compound & space group & case & functional & result \\
\hline
Fe2Co3In & C2/m & - & PET-OMat-S (machine-learned potential) & formation energy 0.1 eV/atom \\
InAu₆Sb & Pmm2 & - & DFT (r2SCAN) & formation energy 0.0 eV/atom \\
CoAuCu3In & P3m1 & on the lattice of PdAuCu3In & DFT (r2SCAN) & total magnetic moment per atom 0.3 Bohr magnetons per atom \\
In8P7As & Fmm2 & - & GFN1-xTB (tight binding) & volume 27 Å^3/atom \\
Al₆NP₄As & P3m1 & - & hybrid DFT (HSE06) & calculated direct band gap 1.059 eV; median photon energy hν for optical transitions 5.980 eV \\
C₅H₄Br₂OS₂ & C2/c & at 3 GPa & HLE16 & orientationally averaged effective hole mass (harmonic average) 1.124 m0 \\
Hg2GeSiP4 & I-4 & - & PET-OMat-S (machine-learned potential) & incompressibility 69 GPa \\
C₆H₁₀Cl₄N₄Pt & P1̄ & at 0.5 GPa & rVV10 & electron effective mass 2.45 m0 \\